Calculated properties

formula  space group  case  method  remark  result
Pt3TlAs  P4/nmm  (201) facet  r²SCAN+rVV10  -  E_surf 0.90 J/m²
ScCd2  Cmcm  -  r2SCAN  the magnetic order is undecided  maximum on-site magnetic moment 0.53 Bohr magnetons; net magnetization 0.00 T; magnitude of the spin polarization at the Fermi level 0.00 %; energy of the lowest non-ferromagnetic order relative to the ferromagnetic state -3 meV per magnetic atom
1T-VSe2  P-3m1  -  r²SCAN+rVV10  -  formation energy per atom -0.85 eV/atom
Ag8Cd16Al8TeS31  Cm  -  r²SCANh  -  average volume per atom 23.5 A^3/atom